Calculated properties

| crystal | system | method | remark | isotropic ¹³C hyperfine coupling a [MHz] | axial ¹³C hyperfine coupling b (A∥ = a + 2b) [MHz] |
|---|---|---|---|---|---|
| cubic diamond (carbon) | N-Al pair (NC–AlC), charge +1, spin 1/2, about Cs symmetry, nucleus: C with 4 C at 1.52 to 1.55 Å, 2.36 Å from the atom with the most spin, mean of 2 alike, the higher in isotropic coupling's size of 2 such | r2SCAN on HSE06 geometries | probably depends on the cell's size; in a test radical the isotropic part was over 25% off the all-electron value | 7.98 | 3.11 |